First-principles data

Q: What does r2SCAN+rVV10 give for a surface Ti atom (bonded to 8 Si, and to Si of the adsorbate; level with the adsorbate-free surface's top heavy atom; one of 2 alike) beside reacted SiI4 (split into Si (on Si and Ti) and 4 × I (on Ti)) on bare C54-TiSi2(001) (coverage 0.64 per nm²) (remark: the thin slab distorts; the surface is metastable, as it has a lower form; other products may be lower)?
A: The shortest Ti–Si bond length is 2.54 Å, the length of the longest titanium–silicon bond is 2.89 Å and the r(Ti_surf–Si_ads) is 2.86 Å.